Q: What does PET-OMat-S (machine-learned potential) give for a neutral Br vacancy in a sheet of ZrSHBr (48-atom cell, from the pure elements)?
A: The formation energy is 2.66 eV.